Simulation summary

| compound | system | functional | remark | result |
|---|---|---|---|---|
| isolated slab with 7 metal-atom layers built from bulk antipolar Pbca ZrO2 in the (100) orientation | Miller indices referred to a 10.1 × 5.3 × 5.1 Å cell, clean surface | one-shot HSE06 on r2SCAN+rVV10 orbitals and geometries | not checked against measurements; the k-mesh can miss a band edge | electron affinity (EA) from the bulk conduction band minimum, higher-vacuum-level face 2.98 eV; E_ea relative to the bulk conduction-band edge (face with the lower vacuum energy) 2.88 eV |
| a free-standing (011) film of 12 cation layers cut from antipolar orthorhombic (Pbca) HfO2 | indexed on a 10.0 × 5.2 × 5.0 Å cell, bare | r2SCAN+rVV10 | not checked against measurements; the k-mesh can miss a band edge | bulk-referenced electron affinity (average of the two surfaces) 2.14 eV |